Computed values

(110) facet of ZnF2, reaction Zn* + 2 F* + Htfac(g) → Zn vacancy + ZnF(tfac)(g) + HF(g) (tfac = trifluoroacetylacetonate) at a top Zn atom (originally bonded to 5 F), surface unit cell of 1.65 nm² by RPBE//r²SCAN+rVV10 (remark: r2SCAN+rVV10 missed its lab check on which materials etch) -> ΔE_overall per atom removed 1.61 eV